bare monoclinic-phase ZrO2 (-111) substrate, surface Zr atom (bonded to 6 O, and to 2 Br of the adsorbate; 1.3 Å below the adsorbate-free surface's top heavy atom) beside reacted Br2 (split into Br (on Zr) and Br (on O and Zr)), areal coverage of 0.75 per square nanometer | PBEsol ΔSCF on r²SCAN+rVV10 geometries (remark: its lab check passed, but had no case like this; its calibration, in a metal, may not carry over; other products may be lower; less sure for a transition metal in a compound) | Zr 3d5/2 core-level binding energy (CLBE, from the surface's pre-adsorption vacuum level, aligned to one measured peak): 186.43 eV